Computed values

Q: What does RPBE on r2SCAN geometries give for titanium in place of an tantalum atom in amorphous Ta₃₉Al₁₄N₄₇ (averaged over sites) (remark: not checked against measurements; a learned potential made the glass; sites were chosen for an easy hop of the host's atom)?
A: The binding energy to a neighboring Ta vacancy (positive = attractive) is -0.19 eV, the jump barrier into an adjacent tantalum vacancy is 0.95 eV and the vacancy-assisted diffusion activation energy measured from the Ta self-diffusion value (difference of migration barriers, less the binding to the vacancy) is -0.30 eV.

Task: estimate the RPBE on r2SCAN geometries result for potassium in place of an tantalum atom in amorphous TaN (averaged over sites) (remark: not checked against measurements; a learned potential made the glass; some hops don't start from their lowest state; some hops differ from the host atom's; only 1 site gave a value; sites were chosen for an easy hop of the host's atom).
Answer: binding energy to a neighboring Ta vacancy (positive = attractive) 0.82 eV

Q: What does DFT-r2SCAN give for rhenium in place of an tantalum atom in amorphous Ta₃₉Al₁₄N₄₇ (averaged over sites) (remark: not checked against measurements; a learned potential made the glass; some hops don't start from their lowest state; sites were chosen for an easy hop of the host's atom)?
A: The binding energy to a neighboring Ta vacancy (positive = attractive) is -0.38 eV, the jump barrier into an adjacent tantalum vacancy is 1.19 eV and the vacancy-assisted diffusion activation energy measured from the Ta self-diffusion value (difference of migration barriers, less the binding to the vacancy) is 0.09 eV.

Q: What does PBEsol on r2SCAN geometries give for bismuth in place of an tantalum atom in amorphous Ru₅₀Ta₅₀ (averaged over sites) (remark: not checked against measurements; a learned potential made the glass; only 2 sites gave a value; sites were chosen for an easy hop of the host's atom)?
A: The binding energy to a neighboring Ta vacancy (positive = attractive) is 0.36 eV and the jump barrier into an adjacent tantalum vacancy is 0.10 eV.

Task: estimate the PBEsol on r2SCAN geometries result for Ti on Ta's site in amorphous Ir45Ta55 (mean over sites) (remark: not checked against measurements; a learned potential made the glass; only 2 sites gave a value; sites were chosen for an easy hop of the host's atom).
Answer: binding energy to a neighboring Ta vacancy (positive = attractive) -0.06 eV and jump barrier into an adjacent tantalum vacancy 0.25 eV

Task: estimate the RPBE on r2SCAN geometries result for hafnium in place of an tantalum atom in amorphous Ta₅₀Si₂₀N₃₀ (averaged over sites) (remark: not checked against measurements; a learned potential made the glass; sites were chosen for an easy hop of the host's atom).
Answer: binding energy to a neighboring Ta vacancy (positive = attractive) 0.26 eV, jump barrier into an adjacent tantalum vacancy 1.37 eV and vacancy-assisted diffusion activation energy measured from the Ta self-diffusion value (difference of migration barriers, less the binding to the vacancy) -0.61 eV

Q: What does DFT-r2SCAN give for magnesium in place of an tantalum atom in amorphous TaB₂ (averaged over sites) (remark: not checked against measurements; a learned potential made the glass; sites were chosen for an easy hop of the host's atom)?
A: The binding energy to a neighboring Ta vacancy (positive = attractive) is 0.09 eV, the jump barrier into an adjacent tantalum vacancy is 0.79 eV and the vacancy-assisted diffusion activation energy measured from the Ta self-diffusion value (difference of migration barriers, less the binding to the vacancy) is -1.46 eV.